Computed values

C3H7NO2S [P21/c]
functional: DFT-HSE06
calculated band gap: 5.52 eV